Simulation summary

Task: estimate the PBEsol on r2SCAN+rVV10 geometries result for a freestanding (-101)-oriented monoclinic HfO2 (P21/c) thin film with a thickness of 8 cation layers (with 5 adsorbed H2O per face in a 35 Å² surface unit cell) (remark: not checked against measurements; some molecules are loosely bound and turn easily; sensitive to the arrangement of H).
Answer: unsigned vacuum potential jump ΔV_vac between opposite faces 0.14 eV

Q: What does PBEsol on r2SCAN+rVV10 geometries give for a freestanding (-111)-oriented monoclinic ZrO2 (P21/c) thin film with a thickness of 5 cation layers (with 4 adsorbed HF per face in a 44 Å² surface unit cell) (remark: not checked against measurements; sensitive to the arrangement of H)?
A: The unsigned vacuum potential jump ΔV_vac between opposite faces is 0.00 eV.

Task: estimate the r2SCAN+rVV10 result for a free-standing (110) film of 4 cation layers cut from tetragonal (P42/nmc) Hf0.5Zr0.5O2 (indexed on a 3.6 × 3.6 × 5.2 Å cell, Hf and Zr in alternate planes, with 2 H2O taken up on each face per 26 Å² cell) (remark: not checked against measurements; sensitive to the arrangement of H).
Answer: unsigned vacuum potential jump ΔV_vac between opposite faces 0.00 eV